DFT results

Compound	Symmetry	Case	Functional	Computed band gap [eV]	observed
fcc Ar	Fm-3m	3 GPa	r2SCAN	9.94	Ar (solid, Fm-3m) at ambient pressure: band gap = 14.17 eV (exciton absorption spectrum)